Simulation summary

MnPbTeO₆ in P312, (112̄0) slab, 5.1 Å film
functional: PBEsol+SOC
remark: not the ground state
maximum local spin moment: 2.516 μ_B
maximum magnitude of the site-projected orbital moment: 0.037 μ_B

Cs₃Ag₂Cl₃Br₂ in Fmmm, Te_{Cl} (next to 6 Cs), 1 in 9
functional: r²SCAN
a-axis lattice constant: 7.405 Å
unit cell dimension b: 7.410 Å
lattice constant c: 27.57 Å
average nearest-neighbor distance at the 6-coordinate dopant site: 3.861 Å
change in cell volume per atom: 1.551 %

Fe-Ir compound Fe₈Ir in I4/mmm
functional: vdW-DF-C09
theoretical band gap: 0.00 eV

scandium gallium aluminum nitride (Sc₂Ga₃AlN₆) in P2/m, V_{Ga} (q = 0) (site 2 of 2), 24-atom cell
functional: GGA-PBEsol
remark: doubtful: it relaxed to a cell whose proportions differ from the given one's by over 8%
theoretical largest spacing between adjacent energy levels near the Fermi level: 1.688 eV
theoretical energy gap between occupied and unoccupied states: 0.000 eV

In₃Ga₂As₄Sb in Cm
functional: PBEsol+D3
remark: doubtful: it includes the strain energy of another functional's geometry
formation energy from the elements: -0.20 eV/atom

CdAlSbSe in R3m, (112̄0) slab, 10.8 Å film
functional: mBEEF
ionisation energy: 5.62 eV

Nb₃CN₂ in Cmc2₁, V_{Nb} (q = 0) (next to 1 C and 5 N), 24-atom cell, from the pure elements
functional: GGA-PBEsol
E_f: 3.29 eV

iron cobalt nickel boride (Fe₃Co₄NiB₄) in Amm2, Al_{Co} (next to 4 B, 2 Co and 9 Fe), 1 in 12
functional: r²SCAN
a-axis lattice constant: 7.080 Å
unit cell dimension b: 4.174 Å
lattice constant c: 7.194 Å
average nearest-neighbor distance at the 15-coordinate dopant site: 2.510 Å
change in cell volume per atom: 0.546 %

Mg5NiZn4 in P4/mmm, (110) surface, 4.5 Å film
functional: r²SCAN
average nearest-neighbor distance: 2.695 Å

Ag in Fm3̄m
functional: BLYP
remark: doubtful
DOS within ~0.4 eV of EF: 0.294 states/eV per atom

Sr-Mg-Bi compound Sr₂MgBi₂ in Cmc2₁, (110) slab, 4.7 Å film
functional: HSE
average nearest-neighbor distance: 3.021 Å
z_max − z_min of the slab's atomic positions: 4.076 Å
minimum distance between any two atoms: 2.847 Å

calcium vanadium antimonide (CaV₃Sb₄) in Fmmm
functional: WC
DOS within ~0.4 eV of EF: 0.804 states/eV per atom

hcp Ru
functional: r²SCAN+rVV10
DOS within ~0.4 eV of EF: 0.744 states/eV per atom

Ir-Co-Ga compound IrCo₂Ga in F4̄3m, (110) slab, 4.1 Å film
functional: HSE12s
remark: doubtful: it includes the strain energy of another functional's geometry
surface formation energy: 1.49 J/m^2

nickel vanadium sulfide (NiV₂S₄) in P1̄, Cd_{V}, 1 in 10
functional: HSE
substitutional energy: 3.19 eV

cerium iron boride (Ce₅Fe₂B₆) in R3̄m, V_{Ce} (q = 0) (17-fold site), 52-atom cell
functional: HISS
remark: doubtful: this method may have relaxed the cell to another structure than the given one
DOS within ~0.4 eV of EF: 0.447 states/eV per atom